DFT results

Compound  Case  Theory  Remark  Principal ²⁷Al hyperfine value (smallest in size) [MHz]  Principal ²⁷Al hyperfine value (middle in size) [MHz]  Principal ²⁷Al hyperfine value (largest in size) [MHz]
alpha-alumina  vanadium-on-Al substitution, charge -1, spin 3/2, about C3 symmetry, nucleus: Al with 6 O at 1.80 to 2.00 Å, 3.23 Å from the atom with the most spin, mean of 3 alike  HSE06  the isotropic part lacks core polarization  2.90  3.10  4.82